Computed values

Calculations on rhombohedral Sr2Cs2S3 (space group R-3m) with optB86b-vdW yield a density of 3.77 g/cm³.

Calculations on a neutral Va_N center in monoclinic Hf29MnN40 (space group Cm) (N-rich conditions) with DFT (r2SCAN) yield a defect formation energy of 1.61 eV.

With DFT (r2SCAN), we obtain for monoclinic SnIn3Rh3 (space group P21/m) an energy of formation of -0.49 eV per atom.

Calculations on orthorhombic calcium titanate with r²SCAN+U yield a net moment of 0.00 μB per atom.

Calculations on tetragonal Ga2Mo3W3 (space group P4mm) with DFT (r2SCAN) yield a net moment of 0.00 μB per atom.

With DFT (r2SCAN), we obtain for rhombohedral ThCeO4 (space group R-3m) a net moment of 0.00 μB per atom.

Calculations on tetragonal Al4Au8Ca (space group I4/mmm) with DFT (r2SCAN) yield a shear modulus of 30 GPa and a Young's modulus of 83 GPa.

Calculations on rhombohedral MnTb7Br12 (space group R-3) with r²SCAN+rVV10 yield a density of 5.74 g/cm³ and an energy above competing phases of 23 meV/atom.